Simulation summary

Q: What does AM05 give for Cu$_3$Au [I4/mmm, No. 139]?
A: The calculated energy band gap is 0.00 eV.
As measured, Cu3Au (Fm-3m) has a band gap of 0 eV (a metal, no gap).

Task: estimate the PBEsol+U result for CuRbCs$_4$O$_2$Te [P4/mmm, No. 123].
Answer: calculated energy band gap 0.98 eV